DFT results

Task: estimate the DFT-HSE06 result for a near-interface Ga dangling bond (three N neighbours) with an extra H, SiO₂ on polar-face Al₀.₂₅Ga₀.₇₅N (Al₀.₂₅Ga₀.₇₅N side of interface 1 with SiO₂ (Al₀.₂₅Ga₀.₇₅N(0001), metal polarity), distance 0.6 Å) (remark: one site in one model; a lower structure may be missing; not checked against measurements).
Answer: energy of reaction for passivation, with the atomic chemical potential fixed by H₂ molecules and EF at the centre of the Al₀.₂₅Ga₀.₇₅N band gap (negative if energy is released) 0.15 eV

Q: What does DFT-HSE06 give for nitrogen substituting for oxygen together with added hydrogen near the amorphous SiO₂/amorphous InGaZnO₄ interface (3.0 Å deep in a-InGaZnO₄, measured from interface 1) (remark: one site in one model; includes a wider rearrangement of the stack; an unsure charge correction; the passivant doesn't stay bonded at the defect; not checked against measurements)?
A: The defect passivation energy, H₂ molecule reference, mid-gap Fermi level of amorphous InGaZnO₄ (negative = energy released) is -2.12 eV.